Simulation summary

Formula  Case  Functional  ZPE contribution to the overall reaction energy, from the separated reactants to the product [eV]
otherwise hydrogen-covered silicon (001)-(2×1) surface  reaction BCl3(g) → BCl2* + Cl* (dissociative adsorption) at the two atoms of one dimer (bare Si and bare Si), 2.36 nm² surface cell  r2SCAN+rVV10  0.03